DFT results

* MnPd5Cu2 in I4/mmm: DFT-r2SCAN states at the Fermi level 0.59 per eV per atom